DFT results

Calculations on ZrNiCu [No. 189] with SevenNet-0 (machine-learned potential) (remark: doubtful: it relaxed to a cell whose proportions differ from the given one's by over 8%) yield an elastic stiffness constant C44 of 41.07 GPa, a ν_VRH of 0.412, an isotropic aggregate VP of 4.819 km/s, a polycrystalline shear wave velocity of 1.861 km/s and a Debye temperature from elastic constants of 254.2 K.
With DFT (LDA), we obtain for VSnTe4 [P3m1] (spins ferromagnetic) a DOS near EF (about ±0.4 eV) of 0.776 states/eV per atom, a near-EF spin polarization of 46.29 % and a maximum spin magnetic moment on a single atom of 1.622 Bohr magnetons.